{"compound": "orthorhombic Al₃As₂Sb (010) surface", "space_group": "Imm2", "system": "film 18.6 angstroms in thickness", "method": "revTPSS", "electron affinity [eV]": 4.39}
{"compound": "BiScSeTe2", "system": "neutral Se-on-Te antisite (next to 2 Bi and 1 Sc) in a sheet, 20-atom cell", "method": "revTPSS", "remark": "doubtful", "electron affinity [eV]": 4.67}
{"compound": "orthorhombic Hg₂SSe (110) surface", "space_group": "Pmc2₁", "system": "film 11.0 angstroms in thickness", "method": "revPBE", "electron affinity [eV]": 4.74}
{"compound": "TaVO5", "space_group": "P21/m", "system": "(010) surface, 9.3 Å film", "method": "PBE+U", "electron affinity [eV]": 4.68}
{"compound": "α-quartz SiO₂ (0001) surface", "system": "film 5.5 angstroms in thickness", "method": "r²SCAN", "electron affinity [eV]": 4.38, "measured": "SiO2 (amorphous): electron affinity = 0.9 eV (298 K)"}
{"compound": "γ-CuBr (110) surface", "space_group": "F-43m", "system": "film 6.1 angstroms in thickness", "method": "LDA", "electron affinity [eV]": 4.14}
{"compound": "Mg₃H₂Cl₄", "system": "(100) slab, thickness ≈ 7 Å, indices referred to the ordered cell, F substituted for the outermost Cl", "method": "GGA-PBE", "electron affinity [eV]": 1.98}
{"compound": "CoCrCl₆", "system": "two-dimensional structure", "method": "LDA", "electron affinity [eV]": 5.58}
{"compound": "trigonal Mg₂ZnO₃ (10-10) surface", "space_group": "P-3m1", "system": "film 5.2 angstroms in thickness", "method": "HSE06@PBE", "electron affinity [eV]": 4.04}
{"compound": "monoclinic In₂GaAlSb₄ (010) surface", "space_group": "Cm", "system": "film 9.1 angstroms in thickness", "method": "r2SCAN+D3(BJ)", "electron affinity [eV]": 3.86}
{"compound": "tetragonal YSc₄N₅ (001) surface", "space_group": "I4/m", "system": "film 4.6 angstroms in thickness", "method": "GGA-PBE", "electron affinity [eV]": 2.60}
{"compound": "monoclinic Bi₂Sb₂Se₃Te₃", "space_group": "Pm", "system": "two-dimensional structure, thickness of 2 layers", "method": "PBEsol+D3(BJ)", "remark": "doubtful", "electron affinity [eV]": 5.00}